rhombohedral lanthanum aluminum oxide in R-3c | DFT-r2SCAN | modulus of elasticity in shear: 110 GPa | modulus of elasticity in tension: 280 GPa
Cs4Li4Cu2Ga2Se5S3 in C2, (10-1) surface | DFT-r2SCAN | specific surface energy: 0.41 J m⁻²
trigonal Cu₆Mg₆Ca₂Sr₄Ba₃P₁₂ in P-3 | DFT-HSE06 | calculated band-gap energy: 1.00 eV
SnS in Pca21 | r²SCAN+rVV10 | density ρ: 4.63 g/cm^3 | cohesive energy: 3.74 eV/atom [experiment: SnS (Pnma): density = 5.08 g/cm³ (288 to 298 K), cohesive energy = 682 kJ/mol (heats of formation)]
tetragonal Pt₅Ta₄Ge₅ in I-4, (132) slab | DFT-r2SCAN (remark: may be polar) | specific surface energy: 1.99 J m⁻²
rhombohedral SnNiP₂S₆ in R3 | r²SCAN+rVV10 | compression modulus: 30 GPa
monoclinic Al₈Mn₅ in C2/m | DFT-r2SCAN | density ρ: 4.45 g/cm^3 | formation energy with respect to competing phases: -1 meV per atom | cohesive energy: 3.74 eV/atom | DOS at the Fermi level: 0.30 per eV per atom
tetragonal Ti₁₀C₉N in P4/m | DFT-r2SCAN | density ρ: 4.96 g/cm^3 | formation energy with respect to competing phases: 0 meV per atom | cohesive energy: 7.10 eV/atom | DOS at the Fermi level: 0.15 per eV per atom
VCo2 in P42/mnm | DFT-r2SCAN | modulus of elasticity in shear: 93 GPa | modulus of elasticity in tension: 242 GPa
cubic CrInCs₂F₆ in Fm-3m | DFT-r2SCAN | average surface energy of the equilibrium crystal shape: 0.19 J m⁻² | area fraction of the dominant facet family in the Wulff shape: 99 % | Wulff shape flatness: 1 | degree of elongation of the equilibrium particle shape: 1 | ΔEf (5 nm particle): -2.847 eV/atom
Ga8Ti7OsO28 in P1 | DFT-r2SCAN | density ρ: 4.62 g/cm^3 | formation energy with respect to competing phases: 135 meV per atom | cohesive energy: 5.73 eV/atom
Y3Fe3Sc2O12 in Ia-3d, (100) surface | r²SCAN+U (remark: may be polar) | specific surface energy: 1.51 J m⁻²
monoclinic Bi₄Rh₃ in C2/m | r²SCAN+rVV10 | calculated band-gap energy: 0.00 eV
Ga4AsPS3 in Pca21 | DFT-HSE06 | calculated direct band gap: 2.94 eV | calculated band gap including spin-orbit coupling: 2.85 eV
tetragonal ZrZnLi₂O₄ in I-4m2 | DFT-r2SCAN | volume: 9.9 Å3/atom
IrPd12Pt3Sb16 in P-3m1 | DFT-r2SCAN | modulus of elasticity in shear: 29 GPa | modulus of elasticity in tension: 82 GPa